DFT results

LaNiRu (Imma) by DFT (r2SCAN) (remark: the magnetic order is undecided) -> net magnetic moment μ 0.05 μB per atom